First-principles data

According to rev-vdW-DF2, OH on Rh(211) has a shortest adsorbate-to-substrate O–Rh bond distance of 2.07 Å and an intra-adsorbate O–H bond length of 0.98 Å.